{"compound": "cubic NiAl(110)/orthorhombic SrHfO3(010) interface, coincidence cell 3", "method": "r²SCAN+rVV10", "remark": "this method failed a lab check: work of separation", "work of separation [J/m²]": 1.47}
{"compound": "P42/mnm IrO2(110) on Fm-3m NaF(100)", "method": "r²SCAN+rVV10", "remark": "this method failed a lab check: work of separation", "work of separation [J/m²]": 1.06}
{"compound": "Ti on Ga2AsSb(110)", "method": "DFT-r2SCAN", "interfacial energy [J/m²]": -0.816}
{"compound": "rhombohedral NaHF2(01-12) on cubic ZnGa2O4(110)", "method": "r²SCAN+rVV10 with HSE06 band edges", "VBO (NaHF2 − ZnGa2O4) [eV]": -2.51, "CBO (NaHF2 − ZnGa2O4) [eV]": 2.48}
{"compound": "monolayer SnSe2 stacked on monolayer TeO2", "method": "r²SCAN+rVV10 with HSE06 band edges", "remark": "this method failed a lab check: barrier for holes", "VBO (TeO2 − SnSe2) [eV]": -0.133}
{"compound": "GaSb–Al0.4375Ga0.5625As0.25Sb0.75 heterointerface on a (001) AlAs0.25Sb0.75 substrate", "method": "HSE06 with spin–orbit coupling", "CBO (Al0.4375Ga0.5625As0.25Sb0.75 − GaSb) [eV]": 0.136, "VBO (GaSb − Al0.4375Ga0.5625As0.25Sb0.75) [eV]": 0.349, "calculated bandgap of GaSb [eV]": 0.650, "calculated bandgap of Al0.4375Ga0.5625As0.25Sb0.75 [eV]": 1.14}
{"compound": "ZnS", "space_group": "Pbam, No. 55", "method": "DFT-r2SCAN", "ΔHf [eV atom⁻¹]": -0.95, "experiment": "ZnS (β, F-43m): formation enthalpy -203 kJ/mol"}
{"compound": "Nb6AuIn", "space_group": "P4/mmm", "method": "DFT-r2SCAN", "mass density [g/cm3]": 9.94, "decomposition energy ΔEd (compound minus competing phases) [meV atom⁻¹]": 54, "E_coh [eV atom⁻¹]": 5.61, "total density of states (TDOS) at EF [per eV per atom]": 0.81}